{"compound": "hafnium nitride", "space_group": "Fm3̄m, #225", "system": "copper atoms randomly occupying hafnium lattice sites, concentration 24% on the hafnium sublattice, 12.0 per 100 sites overall", "method": "DFT (PBEsol)", "remark": "the lattice partly rebuilt itself on relaxing; not fully relaxed", "typical spacing from one copper atom to the closest other copper atom [Å]": 2.58, "typical interatomic distance from copper to the closest hafnium atom [Å]": 2.74, "typical interatomic distance from copper to the closest nitrogen atom [Å]": 1.93, "typical spacing from one hafnium atom to the closest other hafnium atom [Å]": 3.12, "typical interatomic distance from hafnium to the closest nitrogen atom [Å]": 2.14, "typical spacing from one nitrogen atom to the closest other nitrogen atom [Å]": 2.98}